Crystal & Space group & Theory & MAE per unit volume [MJ/m³] & Magnetocrystalline anisotropy energy [meV per magnetic atom] \\
\hline
CoMnY$_{2}$ & Amm2 & r2SCAN + spin-orbit coupling & 0.066 & 0.018 \\